DFT results

compound & symmetry & case & method & remark & result \\
\hline
CsTe$_{4}$ & No. 14 & neutral cesium monovacancy, supercell of 40 atoms, under cesium-rich conditions & HSE06 & doubtful: it includes the strain energy of another functional's geometry & E$_{f}$ 2.97 eV \\
YVOSe2 & C2/m & Ba substituting for Y, 1 in 6 & GGA-PBEsol & - & substitution energy 1.23 eV \\